{"compound": "orthorhombic Mg2InHf3Ir6", "space_group": "#71", "method": "BEEF-vdW", "E_form [eV atom⁻¹]": -0.77}
{"compound": "half-Heusler ZrPtSn", "method": "r2SCAN", "remark": "without LO-TO splitting", "highest-frequency Γ mode without LO–TO splitting [cm-1]": 191}